Simulation summary

a single Rh adatom on Rh(111) with the in-plane lattice compressed by 1.5% in both directions was studied in PBEsol, where its shortest interatomic distance to Rh at the top of the lowest hopping barrier equals 2.39 Å, its saddle-point height over the outermost atom of the clean surface, lowest-energy hopping path equals 1.94 Å, its q_Bader at the saddle point of the easiest hop equals 0.03 e and its absolute Hirshfeld spin moment of the adatom at the saddle point of the easiest hop equals 0.00 μB.